Calculated properties

| Formula | Space group | Case | Theory | Remark | Surface energy [J/m2] |
|---|---|---|---|---|---|
| CaAuP | P63/mmc | (11-20) surface, 8.5 Å film | PET-MAD-S 1.6 (machine-learned potential) | - | 0.93 |
| CsNiI3 | P63/mmc | (10-10) surface, 20.5 Å film | r²SCAN+rVV10 | not the ground state | 0.18 |
| GeSi8C | R3m | (11-20) surface, 3.7 Å film | HSE06 | doubtful: it includes the strain energy of another functional's geometry | 0.88 |
| ScAuIn | P-6m2 | (11-20) surface, 9.3 Å film | LDA | doubtful: it includes the strain energy of another functional's geometry | 1.56 |
| Ir5Pd | P-3m1 | (10-10) surface, 4.7 Å film | BLYP | doubtful: it includes the strain energy of another functional's geometry | 2.10 |
| BaRu2O8 | C2/m | (110) surface, 14.1 Å film | LDA | doubtful: it includes the strain energy of another functional's geometry | 0.23 |
| Cs2TaBr6 | Fm-3m | (110) surface, 11.3 Å film | MACE-MPA-0 (machine-learned potential) | - | 0.08 |
| Co3Si | I4/mmm | (100) surface, 7.1 Å film | optB86b-vdW | doubtful: it includes the strain energy of another functional's geometry | 2.82 |
| Pt2CuIn | I4/mmm | (100) surface, 4.0 Å film | PET-OMat-S (machine-learned potential) | - | 1.38 |
| Sc4TiAs5 | I4/m | (100) surface, 8.4 Å film | r2SCAN | - | 1.05 |
| Cu2HgGeSSe3 | Cm | (010) surface, 12.1 Å film | r2SCAN | - | 0.48 |
| Ta5Mo | C2/m | (100) surface, 9.8 Å film | r²SCAN+SOC | doubtful: it includes the strain energy of another functional's geometry | 2.79 |
| Sr2CN2F2 | P-3m1 | (11-20) surface, 6.0 Å film | SevenNet-l3i5+D3(BJ) (machine-learned potential) | - | 0.71 |
| SrCaAu2Sn2 | P-3m1 | (11-20) surface, 9.6 Å film | PBEsol | - | 0.94 |
| Fr4RbBr5 | Immm | (100) surface, 10.2 Å film | SCAN+rVV10 | doubtful: it includes the strain energy of another functional's geometry | 0.22 |
| Ti2Fe | I4/mmm | (110) surface, 10.4 Å film | LDA | doubtful: it includes the strain energy of another functional's geometry | 2.22 |